formula & symmetry & case & experiment & functional & remark & result \\
\hline
isolated slab of 10 cation layers cleaved from bulk α-Ga$_2$O$_3$ (corundum, R$\bar{3}$c) along the (10$\bar{1}$0) plane & - & indexed on a 5.0 × 5.0 × 13.4 Å cell, with 3 HF taken up on each face per 67 Å² cell & - & r2SCAN on r2SCAN+rVV10 geometries & not checked against measurements & E$_{surf}$ (mean of both faces, relative to the crystal and free HF at 0 K) 0.32 J/m^2; energy with respect to β-phase (C2/m) bulk and isolated gas-phase HF at 0 K 94.6 meV per cation; energy of the bulk phase the film was cut from, relative to β (C2/m) 28.6 meV per cation; mean HF uptake energy per molecule, relative to the adsorbate-free film (negative if downhill) -2.027 eV \\
freestanding ZrO$_2$ membrane with (001) faces and 6 cation layers, derived from the antipolar orthorhombic Pbca polymorph & - & indexed on a 10.1 × 5.3 × 5.1 Å cell, with 2 HF taken up on each face per 53 Å² cell & - & LDA on r2SCAN+rVV10 geometries & not checked against measurements & E$_{surf}$ (mean of both faces, relative to the crystal and free HF at 0 K) 0.20 J/m^2; excess energy over the bulk monoclinic (P21/c) polymorph and free HF molecules at 0 K 81.4 meV per cation; total energy of the corresponding bulk phase relative to the bulk m-phase (P21/c) 26.4 meV per cation \\
freestanding HfO$_2$ membrane with (211) faces and 5 cation layers, derived from the antipolar orthorhombic Pbca polymorph & - & indexed on a 10.0 × 5.2 × 5.0 Å cell, at +1.5% biaxial strain, bare & - & PBEsol on r2SCAN+rVV10 geometries & not checked against measurements; it may have no barrier to the lower form; only metastable & E$_{surf}$ (mean of both faces, relative to the equally strained crystal) 1.37 J/m^2; total energy referenced to the zero-strain bulk monoclinic phase (space group P21/c) 452.9 meV per cation; magnitude of the vacuum-level step across the film 0.00 eV \\
unsupported w-ZnO(0001) film (P6_3mc, 10 cation layers) & - & 2×2 cell, with 2 × (F⁻ added on the positive face and H⁺ added on the negative face) per 36 Å² cell & - & one-shot HSE06 on r2SCAN+rVV10 orbitals and geometries & not checked against measurements & E$_{surf}$ (mean of both faces, relative to the crystal and free HF at 0 K) 0.27 J/m^2; formation energy from bulk wurtzite (P63mc) and free HF molecules at 0 K 30.0 meV per cation \\
Co & P63/mmc & (4-1-30) surface, unreconstructed, terrace ending in a close pair of planes, vicinal to (10-10), second lowest-energy edge termination in PBEsol, whose least coordinated atom is Co with 5 neighbours & Co (phase not stated): mean surface energy = 2.282 J/m² (high temperature, printed temperature unit doubtful) & LDA on rescaled PBEsol geometries & not checked against measurements & E$_{surf}$ 3.41 J/m^2 \\
a free-standing (110) film of 8 cation layers cut from α-PbO2-type (Pbcn) GeO2 & - & indexed on a 4.3 × 5.3 × 4.8 Å cell, bare & - & LDA on r2SCAN+rVV10 geometries & not checked against measurements & E$_{surf}$ (mean of both faces) 1.53 J/m^2; total energy referenced to the bulk rutile structure (space group P42/mnm) 287.1 meV per cation; total energy of the uncleaved crystal relative to that of bulk rutile (space group P42/mnm) 91.3 meV per cation; magnitude of the vacuum-level step across the film 0.00 eV \\
Pt (platinum) & Fm$\bar{3}$m, #225 & (3 $\bar{1}$ 1) face, unreconstructed, vicinal to (100) & - & r2SCAN+rVV10 on rescaled PBEsol geometries & not checked against measurements & E$_{surf}$ 2.35 J/m^2 \\
freestanding Hf$_{0.5}$Zr$_{0.5}$O$_2$ membrane with (100) faces and 5 cation layers, derived from the antipolar orthorhombic Pbca polymorph & - & indexed on a 10.0 × 5.2 × 5.1 Å cell, Hf and Zr in alternate planes, bare & - & r2SCAN on r2SCAN+rVV10 geometries & not checked against measurements; it may have no barrier to the lower form; only metastable & E$_{surf}$ (mean of both faces) 2.06 J/m^2; energy above the bulk monoclinic (P21/c) polymorph 723.3 meV per cation; magnitude of the vacuum-level step across the film 0.30 eV \\